DFT results

The (10-10) facet of Cu2 Li1 P2 Yb1 (#164) (10.2 Å film) was studied in HSE, where its DOS near EF (about ±0.2 eV) equals 0.325 states/eV per atom.

The (110) facet of CsCl-type AlY (12.6 Å film) was studied in r²SCAN, where its DOS near EF (about ±0.2 eV) equals 0.455 states/eV per atom.

Within HSE12, C2 P1 Si1 Zr4 (#187) is found to have a DOS near EF (about ±0.2 eV) of 0.261 states/eV per atom.

Within GGA-PBEsol, Bi3 Sr2 (#71) is found to have a DOS near EF (about ±0.2 eV) of 0.482 states/eV per atom, an isotropic shear modulus μ (Hill approximation) of 17.94 GPa, an aggregate Young's modulus Y (VRH) of 46.56 GPa, a Poisson's ratio (Hill) of 0.298, a speed of sound (longitudinal, polycrystalline) of 2.837 km s⁻¹ and a polycrystalline transverse sound velocity of 1.522 km s⁻¹.

The (10-10) facet of Au1 In1 Lu1 (#189) (13.3 Å film) was studied in GGA-PBEsol (remark: doubtful), where its DOS near EF (about ±0.2 eV) equals 0.471 states/eV per atom.

The (11-20) facet of Ni1 Pd1 (#156) (5.3 Å film) was studied in HSE (remark: doubtful: the run may have ended in a false, metastable or unconverged electronic or spin state), where its DOS near EF (about ±0.2 eV) equals 0.234 states/eV per atom, its spin polarization around the Fermi energy equals -16.14 % and its largest atomic spin magnetic moment equals 1.257 Bohr magnetons.

Within r²SCAN, Sn2Si3C4Ge (Imm2) is found to have a DOS near EF (about ±0.2 eV) of 0.213 states/eV per atom.

Within v2-sregTM, a (100)-oriented film of Hf1 Mg1 Zn1 (about 8 Å thick) is found to have a DOS near EF (about ±0.2 eV) of 0.702 states/eV per atom.

Within GGA-PBEsol, the (100) facet of beta-MoNi4 (11.3 Å film) is found to have a DOS near EF (about ±0.2 eV) of 0.966 states/eV per atom.

The (110) surface of Sc2PdAg (P4/mmm) (7.0 Å film) was studied in vdW-DF3-opt2 (remark: doubtful: the k-mesh, or the interpolation on it, may be too coarse), where its DOS near EF (about ±0.2 eV) equals 0.978 states/eV per atom.

Within r2SCAN+SOC, the (010) facet of Mo3 Ta5 (#12) (4.8 Å film) is found to have a DOS near EF (about ±0.2 eV) of 0.720 states/eV per atom.

Within r2SCAN+rVV10, Ca1 Ir2 Sn2 (#129) is found to have a DOS near EF (about ±0.2 eV) of 0.434 states/eV per atom.

Within HSE, the (100) facet of ordered Ta0.75Nb0.25P (#44) (4.9 Å film) is found to have a DOS near EF (about ±0.2 eV) of 0.601 states/eV per atom.

The (110) facet of Ag1 Pt1 (#129) (7.9 Å film) was studied in r²SCAN (remark: doubtful), where its DOS near EF (about ±0.2 eV) equals 0.617 states/eV per atom.

Within HISS, the (110) facet of Ru3 Ti5 (#123) (6.5 Å film) is found to have a DOS near EF (about ±0.2 eV) of 0.496 states/eV per atom.

The (110) facet of Co1 Fe6 Ni1 Pt2 (#99) (3.8 Å film) was studied in HSE, where its DOS near EF (about ±0.2 eV) equals 0.230 states/eV per atom, its spin polarization around the Fermi energy equals -13.40 % and its largest atomic spin magnetic moment equals 3.575 Bohr magnetons.

A (001)-oriented film of Au1 In1 (about 13 Å thick, with Sn for the outermost In) was studied in HSE (remark: doubtful), where its DOS near EF (about ±0.2 eV) equals 0.355 states/eV per atom.

Al5 Co4 Ir1 (#65) was studied in OFR2, where its DOS near EF (about ±0.2 eV) equals 0.442 states/eV per atom.

The (11-20) facet of Ba2 Ga1 Pt1 (#160) (9.0 Å film) was studied in rev-vdW-DF2, where its DOS near EF (about ±0.2 eV) equals 0.769 states/eV per atom.

Within r²SCAN, the (10-10) surface of TiPdIn (P63/mmc) (12.0 Å film) is found to have a DOS near EF (about ±0.2 eV) of 0.906 states/eV per atom.

Within r²SCAN, the (111) facet of Ca6 Mg2 O1 (#225) (11.7 Å film) is found to have a DOS near EF (about ±0.2 eV) of 0.771 states/eV per atom.

L12 Pt3In (#221) was studied in r2SCAN+D3(BJ)+SOC, where its DOS near EF (about ±0.2 eV) equals 0.683 states/eV per atom and its ⟨vF⟩ equals 3.642 10⁵ m/s.

Within r²SCAN, a (101)-oriented film of Ga4 Sc1 Ta2 (about 13 Å thick (on the ordered crystal's own axes), with In for the outermost Ga) is found to have a DOS near EF (about ±0.2 eV) of 0.583 states/eV per atom.

The (110) facet of Ga1 Mn1 V1 (#107) (12.6 Å film) was studied in GGA-PBEsol, where its DOS near EF (about ±0.2 eV) equals 0.762 states/eV per atom.

The (100) surface of BaScAu (P4/nmm) (12.0 Å film) was studied in HSE03+SOC, where its DOS near EF (about ±0.2 eV) equals 0.956 states/eV per atom.

Within r2SCAN+D3(BJ)-ATM, Se4 Ti5 (#87) is found to have a DOS near EF (about ±0.2 eV) of 0.696 states/eV per atom.

Within HSE, a (110)-oriented film of P1 Pt1 Ru1 (about 8 Å thick, with Ni for the outermost Pt) is found to have a DOS near EF (about ±0.2 eV) of 0.408 states/eV per atom.

A (110)-oriented film of Au2 Ni1 Zn1 (about 8 Å thick, with Pd for the outermost Au) was studied in r²SCAN (remark: doubtful), where its DOS near EF (about ±0.2 eV) equals 0.551 states/eV per atom.

The (110) facet of N5 Nb2 Ti2 Zr1 (#107) (4.4 Å film) was studied in GGA-PBEsol, where its DOS near EF (about ±0.2 eV) equals 0.679 states/eV per atom.

The (100) surface of CeRu2P2 (I4/mmm) (8.0 Å film) was studied in GGA-PBEsol, where its DOS near EF (about ±0.2 eV) equals 1.007 states/eV per atom.

Within DFT-LDA, a sheet of LiC12 (P6/mmm) (3 layers) is found to have a DOS near EF (about ±0.2 eV) of 0.139 states/eV per atom.

Within HSE, the (0001) facet of Ag1 Al1 (#176) (9.4 Å film) is found to have a DOS near EF (about ±0.2 eV) of 0.251 states/eV per atom.